Compound & System & Method & Energy relative to the unstrained cell [meV/atom] & Uniaxial stress, positive in tension [GPa] \\
\hline
α-PbO2-type O₂Ti & +2.4% uniaxial strain parallel to [010] & Buckingham (force field) & 3.884 & 5.183 \\